According to mBJ, Cd2SnGeO6 in R3 has a reciprocal of the direction-averaged inverse hole effective mass of 2.338 m_e.

According to vdW-DF-C09, BN in P6_3/mmc (under biaxial strain of +0.5% in the (0001) plane) (remark: doubtful) has a reciprocal of the direction-averaged inverse hole effective mass of 1.112 m_e.

At the GFN1-xTB (tight binding) level, GeTi3O8 in R3m (+3.6% biaxial strain in the (0001) plane, other dimensions held) (remark: doubtful) shows a reciprocal of the direction-averaged inverse hole effective mass of 2.594 m_e.

At the SCC-DFTB (tight binding) level, hexagonal diamond Si (under biaxial strain of +1.5% in the (0001) plane) shows a reciprocal of the direction-averaged inverse hole effective mass of 0.183 m_e, an energy difference ΔE with respect to the unstrained lattice of 6.299 meV/atom and a ⟨σ∥⟩ (tension positive) of 3.235 GPa. Experimentally, unstrained Si (Fd-3m) has a hole mass of 0.56 m_e (single value).

According to PBEsol, In5AlP6 in Cm (uniaxially strained by +3% along [001]) has a reciprocal of the direction-averaged inverse hole effective mass of 0.153 m_e, an energy difference ΔE with respect to the unstrained lattice of 4.231 meV/atom and a longitudinal stress in uniaxial tension (+) or compression (−) of 1.927 GPa.

At the PBE level, SnSi3O8 in C2 (remark: doubtful) shows a reciprocal of the direction-averaged inverse hole effective mass of 4.746 m_e.

According to rSCAN, SnGeSiN4 in Pm (under biaxial strain of +4.5% in the (100) plane) has a reciprocal of the direction-averaged inverse hole effective mass of 1.320 m_e.

At the PBEsol level, Li2SbNbO6 in R3 (remark: doubtful) shows a reciprocal of the direction-averaged inverse hole effective mass of 2.078 m_e.